DFT results

We ran HSE06 hybrid DFT on barium iodate (C2/c) and found that its a-axis lattice thermal conductivity at 300 K (BTE, HSE06) is 1.06 W/(m·K), its κ_lat along the b axis at 300 K from the phonon Boltzmann equation in HSE06 is 0.66 W/(m·K), its BTE-predicted c-direction phonon thermal conductivity κ_ph at 300 K in HSE06 is 1.26 W/(m·K), its HSE06 BTE mean free path Λ_50 at 50% thermal conductivity accumulation at 300 K is 8.1 nm, its Tr(κ_L)/3 of the isotope-pure crystal at 300 K from the phonon Boltzmann equation with HSE06 is 1.03 W/(m·K) and its fraction of the scattering of heat-carrying phonons arising from four-phonon (4ph) processes in an HSE06 Boltzmann transport calculation at 300 K is 15.1 %.